First-principles data

Compound	System	Theory	Remark	Result
surface decomposition of CO2* to CO* + O* on the Al termination of Al3Ta(110)	-	rev-vdW-DF2	not checked against measurements	reaction energy E_rxn, non-interacting separate adsorbates -0.76 eV
a-In–Ga–Zn–O with cation ratio In:Ga:Zn = 1:4:1	O atom (bonded to 2 Ga and 2 Zn; 2.44 Å from the defect) at an O vacancy holding one H (charge -1; as H on metal; the missing O was bonded to 3 Ga; nearest metals Ga at 1.8 Å, Ga at 2.0 Å, Ga at 2.3 Å, In at 2.8 Å and Ga at 2.9 Å)	HSE06 on r²SCAN geometries	such values missed their lab check; a learned potential made the glass; metals trap two of the electrons, and in HSE06 such forms are almost never as stable as charge +1; includes a lasting rearrangement of the glass	¹⁷O QCC (C_Q) -2.49 MHz
α-cristobalite SiO2(101) slab with single (Q3) silanols at a coverage of 4.9 nm⁻²	C atom (in C6H20HfN3O3Sn; bonded to 3 H and N; C-N 1.45 Å; one of 4 alike) of the adsorbed product of the step Sn-O-H* + Hf(NMe2)4 → Sn-O-Hf(NMe2)3* + HNMe2 (earlier: SnCl4 binds at O-H and loses Cl as HCl, then H2O replaces the grafted group's Cl with OH, releasing HCl (three times)), adsorption density 0.61 nm⁻²	r²SCAN+rVV10	the product may have lower forms	distance from C to its nearest bonded H neighbour 1.09 Å; length of the longest carbon–hydrogen bond 1.10 Å; z coordinate relative to the highest non-hydrogen atom of the slab without adsorbate 2.9 Å
amorphous Al2O3 with 7.2 OH per nm²	reaction O-H* + WCl5 → O-WCl4* + HCl at a full inhibitor layer of acetic acid (bound by AcOH + OH* → C2H3O2* + H2O; 5.4 per nm²), 1.11 nm² cell, gas at 10 Pa	transition-state theory on r²SCAN+rVV10	not checked against measurements; a surface atom is drawn up, over an unknown barrier; an unconfirmed saddle; one patch of a glass that a learned potential made; other bonds change too; the reference layer relaxed to a lower form; the slab has a lower form; with estimated vibrations	log10 of the net rate per site in s⁻¹ at 250 °C, ignoring competing reactions -16.2; log10 of the net rate per site in s⁻¹ at 400 °C, ignoring competing reactions -12.7; log10 of the net rate per site in s⁻¹ at 550 °C, ignoring competing reactions -10.5